harmonic transition-state theory on rev-vdW-DF2 run on CH3CH(CH3)NH* → CH3CH(CH3)N* + H* on the Al-terminated Ni2Al3(10-11) surface (remark: this method missed its lab check on barriers) finished: log10(k1/s⁻¹), forward step, T = 200 °C = -1.1, log10(k1/s⁻¹), forward step, T = 300 °C = 1.4, log10(k1/s⁻¹), forward step, T = 400 °C = 3.2, 300 °C reverse rate constant per site at unit coverages, log10(k/s⁻¹) = -0.2
harmonic transition-state theory on rev-vdW-DF2 run on cleavage of Al(CH3)2Cl* into Al(CH3)2* and Cl* on NiAl(110) with Al/Ni termination and 7.5 preadsorbed Cl per nm², 0.94 nm² cell (remark: this method missed its lab check on clean surfaces' barriers; the layer rearranges into a higher form than its reference, and a lower one may exist; an adsorbed state may be short-lived; no saddle was found on the path; may be too fast, as any rise to the separated fragments isn't counted) finished: log10(k1/s⁻¹), forward step, T = 200 °C = 4.2, log10(k1/s⁻¹), forward step, T = 300 °C = 5.9, log10(k1/s⁻¹), forward step, T = 400 °C = 7.1
harmonic transition-state theory on optB88-vdW//rev-vdW-DF2 run on reaction Ru(cymene)(tmm)* → Ru(tmm)* + cymene* on Ru(0001) precovered with 7.5 O per nm², 1.59 nm² cell, cymene: p-cymene, tmm: trimethylenemethane (remark: the same calculation in rev-vdW-DF2 missed its lab check on clean surfaces' barriers; the path may rise further; only an estimate, as no saddle converged; may be too fast, as any rise to the separated fragments isn't counted) finished: log10(k1/s⁻¹), forward step, T = 200 °C = -3.8, log10(k1/s⁻¹), forward step, T = 300 °C = -0.9, log10(k1/s⁻¹), forward step, T = 400 °C = 1.0
harmonic transition-state theory on r2SCAN+rVV10//rev-vdW-DF2 run on the reaction Rh(EtCp)(chd)* + O* → Rh(chd)* + cyclo[C(CH2CH3)CH(O)CHCHCH]* on Rh(100), chd: 1,3-cyclohexadiene (remark: the same calculation in rev-vdW-DF2 missed its lab check on barriers; the path may rise further; only an estimate, as no saddle converged) finished: log10 of the forward rate constant in s⁻¹ at 200 °C, per site at unit coverages = 6.5, log10 of the forward rate constant in s⁻¹ at 300 °C, per site at unit coverages = 7.5, log10 of the forward rate constant in s⁻¹ at 400 °C, per site at unit coverages = 8.3, 300 °C reverse rate constant per site at unit coverages, log10(k/s⁻¹) = -10.3
harmonic transition-state theory on r2SCAN+rVV10//rev-vdW-DF2 run on dissociation step *SiFCH3 → *CH3 + *SiF on the (111) facet of Pt (remark: the same calculation in rev-vdW-DF2 missed its lab check on barriers) finished: log10(k1/s⁻¹), forward step, T = 200 °C = 7.4, log10(k1/s⁻¹), forward step, T = 300 °C = 8.2, log10(k1/s⁻¹), forward step, T = 400 °C = 8.8, 300 °C reverse rate constant per site at unit coverages, log10(k/s⁻¹) = 5.1
harmonic transition-state theory on rev-vdW-DF2 run on elementary step MoOCl3* + H* ⟶ MoOCl2* + HCl* on H-precovered Mo(110) at 10.7 H per nm², 1.12 nm² cell (remark: this method missed its lab check on clean surfaces' barriers; it may split as it lands; the barrier may be too high, as the path starts above the reactants' lowest state; the path's real top is probably higher; only an estimate, as no saddle converged; may be too fast, as any rise to the separated fragments isn't counted) finished: log10 of the forward rate constant in s⁻¹ at 200 °C, per site at unit coverages = -9.5, log10 of the forward rate constant in s⁻¹ at 300 °C, per site at unit coverages = -5.0, log10 of the forward rate constant in s⁻¹ at 400 °C, per site at unit coverages = -1.9
harmonic transition-state theory on rev-vdW-DF2 run on reaction Rh(CH2CHCH2)(CO)2* → Rh(CO)2* + CH2CHCH2* on Si-terminated MnP-type RhSi(011) (axes b < a < c) precovered with 3.8 N(CH3)2 per nm², 1.58 nm² cell (remark: this method missed its lab check on clean surfaces' barriers; the saddle is mainly another motion than the bond's breaking; may be too fast, as any rise to the separated fragments isn't counted) finished: log10(k1/s⁻¹), forward step, T = 200 °C = 6.8, log10(k1/s⁻¹), forward step, T = 300 °C = 8.1, log10(k1/s⁻¹), forward step, T = 400 °C = 9.0, decadic logarithm of the reactive sticking coefficient at 300 °C in the absence of blocking by the layer = 0.0
harmonic transition-state theory on optB88-vdW//rev-vdW-DF2 run on reaction Cu(hfac)2* → Cu(hfac)* + hfac* on Al/Cu-terminated θ-CuAl2(101), hfac: hexafluoroacetylacetonate (remark: the same calculation in rev-vdW-DF2 missed its lab check on barriers; a bond is so stretched that an adsorbate may be little more than its pieces; the program warned about an electronic state; it probably has a faster way to split; no saddle was found on the path; further bonds break past the saddle) finished: log10(k1/s⁻¹), forward step, T = 200 °C = 13.0, log10(k1/s⁻¹), forward step, T = 300 °C = 13.1, log10(k1/s⁻¹), forward step, T = 400 °C = 13.1
harmonic transition-state theory on optB88-vdW//rev-vdW-DF2 run on Si2Cl6* → SiCl2SiCl3* + Cl* step on a NiSi(111) slab with Ni/Si termination and 1.9 acac per nm² already adsorbed, 1.54 nm² cell, acac: acetylacetonate (remark: the same calculation in rev-vdW-DF2 missed its lab check on clean surfaces' barriers; may be too fast, as any rise to the separated fragments isn't counted) finished: log10(k1/s⁻¹), forward step, T = 200 °C = 2.8, log10(k1/s⁻¹), forward step, T = 300 °C = 4.4, log10(k1/s⁻¹), forward step, T = 400 °C = 5.5, decadic logarithm of the reactive sticking coefficient at 300 °C in the absence of blocking by the layer = -5.4
harmonic transition-state theory on r2SCAN+rVV10//rev-vdW-DF2 run on C2H2* → CHC* + H* on η2-CuAl(001) (Al/Cu-terminated, axis convention b < c < a) (remark: the same calculation in rev-vdW-DF2 missed its lab check on barriers) finished: log10(k1/s⁻¹), forward step, T = 200 °C = -2.3, log10(k1/s⁻¹), forward step, T = 300 °C = 0.4, log10(k1/s⁻¹), forward step, T = 400 °C = 2.3, 300 °C reverse rate constant per site at unit coverages, log10(k/s⁻¹) = 6.5, log10 of the reactive sticking coefficient at 300 °C = 0.0
harmonic transition-state theory on optB88-vdW//rev-vdW-DF2 run on surface reaction SiHCl3(ads) → SiHCl2(ads) + Cl(ads) on Co/Si-terminated CoSi(100) initially covered with CO at 3.4 per nm², 1.17 nm² cell (remark: the same calculation in rev-vdW-DF2 missed its lab check on clean surfaces' barriers; an adsorbed state may be short-lived; only an estimate, as no saddle converged) finished: log10(k1/s⁻¹), forward step, T = 200 °C = 9.3, log10(k1/s⁻¹), forward step, T = 300 °C = 9.9, log10(k1/s⁻¹), forward step, T = 400 °C = 10.3
harmonic transition-state theory on optB88-vdW//rev-vdW-DF2 run on Ir(hfac)(CO)2(ads) → Ir(hfac)(CO)(ads) + CO(ads) on Ir(111) bearing 5.0 O atoms per square nanometre, 1.61 nm² cell, hfac: hexafluoroacetylacetonate (remark: the same calculation in rev-vdW-DF2 missed its lab check on clean surfaces' barriers; may be too fast, as any rise to the separated fragments isn't counted) finished: log10(k1/s⁻¹), forward step, T = 200 °C = 8.5, log10(k1/s⁻¹), forward step, T = 300 °C = 9.3, log10(k1/s⁻¹), forward step, T = 400 °C = 9.8, decadic logarithm of the reactive sticking coefficient at 300 °C in the absence of blocking by the layer = 0.0
harmonic transition-state theory on optB88-vdW//rev-vdW-DF2 run on reaction CH3* → CH2* + H* on Si-terminated Mo3Si(110) precovered with 7.4 CH3 per nm², 1.35 nm² cell (remark: the same calculation in rev-vdW-DF2 missed its lab check on clean surfaces' barriers; the layer has a lower arrangement that the search missed; the barrier may be too high, as the path starts above the reactants' lowest state) finished: log10(k1/s⁻¹), forward step, T = 200 °C = 2.2, log10(k1/s⁻¹), forward step, T = 300 °C = 4.1, log10(k1/s⁻¹), forward step, T = 400 °C = 5.4
harmonic transition-state theory on RPBE//rev-vdW-DF2 run on surface reaction CH2CHCH_ads → CHCHCH_ads + H_ads on C54-type TiSi2(131) terminated by both Si and Ti atoms (axis convention a < b < c) finished: log10(k1/s⁻¹), forward step, T = 200 °C = 4.7, log10(k1/s⁻¹), forward step, T = 300 °C = 6.1, log10(k1/s⁻¹), forward step, T = 400 °C = 7.0, 300 °C reverse rate constant per site at unit coverages, log10(k/s⁻¹) = 8.1
harmonic transition-state theory on rev-vdW-DF2 run on Al(N(CH3)2)2Cl* ⟶ Al(N(CH3)2)2* + Cl* over Al-terminated D023-ZrAl3(110) (remark: this method missed its lab check on barriers) finished: log10(k1/s⁻¹), forward step, T = 200 °C = 10.0, log10(k1/s⁻¹), forward step, T = 300 °C = 10.5, log10(k1/s⁻¹), forward step, T = 400 °C = 10.9, 300 °C reverse rate constant per site at unit coverages, log10(k/s⁻¹) = 10.3, log10 of the reactive sticking coefficient at 300 °C = 0.0
harmonic transition-state theory on optB88-vdW//rev-vdW-DF2 run on the reaction Ta(CH3O)2(NH3)* → Ta(CH3O)2(NH2)* + H* on N-terminated ε-TaN(10-11) (remark: the same calculation in rev-vdW-DF2 missed its lab check on barriers) finished: log10(k1/s⁻¹), forward step, T = 200 °C = 6.8, log10(k1/s⁻¹), forward step, T = 300 °C = 7.8, log10(k1/s⁻¹), forward step, T = 400 °C = 8.5, 300 °C reverse rate constant per site at unit coverages, log10(k/s⁻¹) = -4.6
harmonic transition-state theory on RPBE//rev-vdW-DF2 run on *CH3NCH → *CH3NC + *H on the Al/Ru-terminated RuAl(110) facet finished: log10(k1/s⁻¹), forward step, T = 200 °C = 10.8, log10(k1/s⁻¹), forward step, T = 300 °C = 11.5, log10(k1/s⁻¹), forward step, T = 400 °C = 12.0, 300 °C reverse rate constant per site at unit coverages, log10(k/s⁻¹) = 7.0
harmonic transition-state theory on optB88-vdW//rev-vdW-DF2 run on the reaction HCl* → Cl* + H* on Si-terminated PtSi(011) (axes b < a < c) precovered with 7.6 Pt per nm², 1.58 nm² cell (remark: the same calculation in rev-vdW-DF2 missed its lab check on clean surfaces' barriers; an adsorbed state may be short-lived; the layer has a lower arrangement that the search missed; the saddle has no imaginary mode on a rigid slab) finished: log10(k1/s⁻¹), forward step, T = 200 °C = 12.4, log10(k1/s⁻¹), forward step, T = 300 °C = 12.3, log10(k1/s⁻¹), forward step, T = 400 °C = 12.3
harmonic transition-state theory on optB88-vdW//rev-vdW-DF2 run on reaction SiH2I2* → SiH2I* + I* on Si-terminated CoSi2(111) precovered with 2.7 Me-amd per nm², 1.49 nm² cell, Me-amd: N,N'-dimethylacetamidinate (remark: the same calculation in rev-vdW-DF2 missed its lab check on clean surfaces' barriers; the layer has a lower arrangement that the search missed; the barrier may be too low, as DFT didn't follow the whole path) finished: log10(k1/s⁻¹), forward step, T = 200 °C = 9.5, log10(k1/s⁻¹), forward step, T = 300 °C = 10.0, log10(k1/s⁻¹), forward step, T = 400 °C = 10.3, decadic logarithm of the reactive sticking coefficient at 300 °C in the absence of blocking by the layer = 0.0
harmonic transition-state theory on optB88-vdW//rev-vdW-DF2 run on reaction HfCp2Cl* → HfCpCl* + (Cp)* on Hf/N-terminated HfN(100) (remark: the same calculation in rev-vdW-DF2 missed its lab check on barriers) finished: log10(k1/s⁻¹), forward step, T = 200 °C = 11.8, log10(k1/s⁻¹), forward step, T = 300 °C = 12.0, log10(k1/s⁻¹), forward step, T = 400 °C = 12.1, 300 °C reverse rate constant per site at unit coverages, log10(k/s⁻¹) = 7.6
harmonic transition-state theory on RPBE//rev-vdW-DF2 run on the reaction SiHCl3* → SiHCl2* + Cl* on Si-terminated tetragonal MoSi2(112) precovered with 4.0 N(CH3)2 per nm², 1.24 nm² cell (remark: the barrier may be too low, as DFT didn't follow the whole path; the reactant is unbound in this method, so this means little) finished: log10(k1/s⁻¹), forward step, T = 200 °C = -0.9, log10(k1/s⁻¹), forward step, T = 300 °C = 1.6, log10(k1/s⁻¹), forward step, T = 400 °C = 3.4
harmonic transition-state theory on rev-vdW-DF2 run on SiH2CH3–H bond-breaking step SiH3CH3* → SiH2CH3* + H* on Ni-terminated δ-Ni2Si(100) (b < a < c) with 5.7 Cl nm⁻² preadsorbed, 1.05 nm² cell (remark: this method missed its lab check on clean surfaces' barriers; the saddle is mainly another motion than the bond's breaking) finished: log10(k1/s⁻¹), forward step, T = 200 °C = 9.7, log10(k1/s⁻¹), forward step, T = 300 °C = 10.3, log10(k1/s⁻¹), forward step, T = 400 °C = 10.8, decadic logarithm of the reactive sticking coefficient at 300 °C in the absence of blocking by the layer = 0.0
harmonic transition-state theory on optB88-vdW//rev-vdW-DF2 run on reaction Ti(cyclo[CCHCHCHCH])(Cp)* → Ti(Cp)* + cyclo[CCHCHCHCH]* on Si/Ti-terminated Ti5Si3(0001) (remark: the same calculation in rev-vdW-DF2 missed its lab check on barriers; the program warned about an electronic state; an adsorbate's ring lies on the surface, and has nearly left its metal; the path may rise further; only an estimate, as no saddle converged) finished: log10(k1/s⁻¹), forward step, T = 200 °C = 6.3, log10(k1/s⁻¹), forward step, T = 300 °C = 7.3, log10(k1/s⁻¹), forward step, T = 400 °C = 8.1
harmonic transition-state theory on rev-vdW-DF2 run on the reaction Al(CH3)2Cl* → Al(CH3)2* + Cl* on Al/Sc-terminated Al3Sc(111) precovered with 5.2 I per nm², 1.16 nm² cell (remark: this method missed its lab check on clean surfaces' barriers; the layer rearranges into a higher form than its reference, and a lower one may exist; the saddle has no imaginary mode on a rigid slab; may be too fast, as any rise to the separated fragments isn't counted) finished: log10(k1/s⁻¹), forward step, T = 200 °C = 8.0, log10(k1/s⁻¹), forward step, T = 300 °C = 8.7, log10(k1/s⁻¹), forward step, T = 400 °C = 9.3